First-principles data

With r2SCAN+rVV10, we obtain for Hf6AlP2 in C2/c a net spin moment of 0.00 μB/atom.
Calculations on ZnGeSiO5 in Pnnm with r2SCAN yield a formation energy of -2.09 eV/atom.